First-principles data

transition state of the gas-phase oxidative addition Ru(dmbd)(CO)2 + NH3 → RuH(dmbd)(NH2)(CO)2, singlet path; dmbd: 2,3-dimethylbutadiene by ωB97X-D3(BJ) => abs(ν_imag) 876 cm^-1, Hirshfeld partial charge summed over the first reactant's atoms 0.14 e
transition state of the gas-phase oxygen transfer WOF4 + CO → WF4 + CO2, on the singlet potential energy surface by ωB97X-D3(BJ) => abs(ν_imag) 498 cm^-1, bond length d_W–C of the additional bond between the two reacting species 2.06 angstrom, Mayer bond order (MBO) of the additional W–C bond linking the reactants 0.83, Hirshfeld partial charge summed over the first reactant's atoms -0.01 e